First-principles data

With r2SCAN meta-GGA, we obtain for an O vacancy with added H near the interface of Al2O3 on As-terminated In0.5Ga0.5As(001) (1.0 Å into the amorphous Al2O3 from interface 1, the upper As-terminated (001) face of In0.5Ga0.5As against Al2O3) (remark: one site in one model; includes a wider rearrangement of the stack; not checked against measurements) a hydrogen binding energy relative to the interstitial 5.0 Å inside amorphous Al2O3, with the Fermi level at the In0.5Ga0.5As valence band maximum (positive if bound) of -0.42 eV, an energy gained by binding H, relative to interstitial H 5.0 Å into a-Al2O3, for E_F at the centre of the In0.5Ga0.5As gap of -0.61 eV and an E_bind(H) referenced to H interstitial 5.0 Å deep in a-Al2O3, E_F = E_C of In0.5Ga0.5As, positive for binding of -0.81 eV.